* G-type praseodymium disilicate: HSE06 (remark: 4f levels left out) computed band gap 6.85 eV
* SrV2O6 (space group Pnma): GW (G0W0 from r2SCAN) computed band gap 4.75 eV
* LaIrGa (space group P-62m): r2SCAN computed band gap 0.00 eV
* Sr2ZnAl3 (space group Pmm2): r2SCAN computed band gap 0.00 eV
* yttrium tantalate (YTaO4) (space group P21/c): HSE06 computed band gap 4.30 eV; vs observed: YTaO4 (phase not stated): optical gap = 5.0 eV (luminescence excitation spectrum)
* AlTaVO6 (space group P42nm): HSE06 computed band gap 3.11 eV
* Ni2HfSn (space group P63/mmc): HSE06 computed band gap 0.00 eV; vs observed: Ni2HfSn (Heusler, Fm-3m): band gap = 0 eV (a metal, no gap)
* Cs2TiTe2Se (space group P-1): HSE06 computed band gap 1.66 eV
* MgMn2S4 (space group I41/amd): HSE06 computed band gap 0.93 eV
* C11H9N5O (space group P21): HSE06 computed band gap 3.96 eV
* C12H28Cl2CuN4O10 (space group P-1): r2SCAN+rVV10 computed band gap 1.64 eV
* CO2 (space group P42/mnm): HSE06 computed band gap 8.43 eV
* Zn2SnS4 (space group I-42m): HSE06 computed band gap 2.82 eV
* Ca3In2Sn4 (space group C2/m): HSE06 computed band gap 0.00 eV
* BiSbTeO6 (space group P-31c): HSE06 computed band gap 2.30 eV
* TiSnTe2 (space group R-3m): r2SCAN+rVV10 computed band gap 0.00 eV